Computed values

[r2SCAN with HSE06 band edges] Ruddlesden-Popper Sr2SnO4 [I4/mmm], interstitial H: transition level (+/−) above E_v = 3.40 eV, transition level (+/−) below E_c = 1.11 eV
[DD-RSH-CAM] AgMg2InSe4 [Cm], Mg on In's site (remark: further charges may be stable): acceptor level (0/−) above E_v = 0.66 eV, acceptor level (0/−) below E_c = 1.13 eV